First-principles data

Mg2CuScS4 (space group I-42m) by r2SCAN-L → effective mass of electrons 1.04 m0
orthorhombic Ca2MnO3 (space group No. 71) by r2SCAN+rVV10 (remark: doubtful) → effective mass of electrons 1.04 m0
tetragonal C4CaO4 (space group No. 141) by TM → effective mass of electrons 2.16 m0
Mo4SSe6Te (space group Cm) by r2SCAN+D3(BJ) → effective mass of electrons 0.71 m0
monoclinic Br4IIn5 (space group No. 12) by OFR2 (remark: doubtful) → effective mass of electrons 0.29 m0
triclinic Ge5O16Si3 (space group No. 1), at 6 GPa by PBEsol+D3 → effective mass of electrons 0.44 m0
GaAl3As4 (space group P-43m) by PBEsol → effective mass of electrons 0.14 m0
rhombohedral AsCs3CuRb2Sb (space group No. 160) by HSE06 → effective mass of electrons 0.20 m0
hexagonal S2Zr (space group No. 186), +1% (0001) biaxial strain by HSE06+D3 (remark: doubtful: differences from other cells or methods may come from unequal k-meshes, smearings or other settings) → effective mass of electrons 0.77 m0
trigonal Al4As3Ga2Sb3 (space group No. 156) by r2SCAN → effective mass of electrons 0.15 m0
triclinic CuI6Na (space group No. 2) by PBEsol → effective mass of electrons 0.87 m0
monoclinic C30H18 (space group No. 15), at 8 GPa by AK13 → effective mass of electrons 0.96 m0
monoclinic BiInO2Sr2Te3 (space group No. 8) by PBEsol (remark: doubtful: the gap is so narrow that the bands may be inverted) → effective mass of electrons 0.40 m0
Ba2AlGaSn2H2 (space group P3m1) by PBEsol (remark: doubtful) → effective mass of electrons 0.08 m0
Ruddlesden–Popper K2O7SrTa2, -3% strain along [110], no Poisson relaxation by r2SCAN → effective mass of electrons 0.45 m0
MoSSe, sheet by PBEsol (remark: doubtful) → effective mass of electrons 0.52 m0